Calculated properties

crystal  case  method  remark  gallium-71 quadrupolar coupling C_Q [MHz]
amorphous In-Ga-Zn oxide (In:Ga:Zn = 1:3:2)  Ga atom (bonded to 4 O at 1.83 to 1.87 Å), defect-free, quenched sample 1  r2SCAN with semicore states  such values missed their lab check; a learned potential made the glass  29.1